First-principles data

| Crystal | Case | Functional | Remark | Result |
|---|---|---|---|---|
| a-InGaO (In:Ga = 3:1) | In atom (bonded to 6 O; 2.77 Å from the defect) at interstitial H (charge +1; as a hydroxyl; nearest metals In at 2.6 Å, In at 2.6 Å, In at 2.6 Å, In at 2.8 Å and In at 3.2 Å) | HSE06 on r2SCAN geometries | such values missed their lab check, which had only other elements; a learned potential made the glass; includes a lasting rearrangement of the glass; the sign means little, as η is near 1 | nuclear quadrupole interaction constant C_Q(¹¹⁵In) -123 MHz |
| amorphous In2O3 | In atom (bonded to 5 O at 2.07 to 2.37 Å), defect-free, quenched sample 5 | LAK on r2SCAN geometries | such values missed their lab check, which had only other elements; a learned potential made the glass | nuclear quadrupole interaction constant C_Q(¹¹⁵In) -201 MHz |
| a-InZnO (In:Zn = 1:2) | In atom (with a share of the trapped electrons; neighbours O at 2.16, 2.17, 2.22 and 2.34 Å; nearest metal Zn at 2.80 Å; 1.85 Å from the defect) at an O vacancy holding one H (charge -1; as H on metal; the missing O was bonded to 2 In and 2 Zn; nearest metals In at 1.9 Å, Zn at 2.1 Å, Zn at 2.1 Å, In at 2.2 Å and Zn at 3.5 Å) | HSE06 on r2SCAN geometries | such values missed their lab check, which had only other elements; a learned potential made the glass; it may ionize in a larger cell; metals trap two of the electrons, and in HSE06 such forms are almost never as stable as charge +1 | nuclear quadrupole interaction constant C_Q(¹¹⁵In) 193 MHz; asymmetry parameter η of the electric field gradient tensor 0.64 |
| In-Ga-Zn oxide (amorphous, 2:1:3 metal atomic ratio) | In atom (bonded to 5 O and 1 H; to 6 O without the defect; 1.88 Å from the defect) at an O vacancy with two H 3.6 and 3.9 Å away (charge +2; as one H on metal and a hydroxyl; the missing O was bonded to 1 In and 3 Zn; the metals nearest to the vacant site are Zn at 1.7 Å, Zn at 2.2 Å, Zn at 2.2 Å, In at 2.5 Å and Zn at 3.0 Å) | HSE06 on r2SCAN geometries | such values missed their lab check, which had only other elements; a learned potential made the glass | nuclear quadrupole interaction constant C_Q(¹¹⁵In) -80 MHz |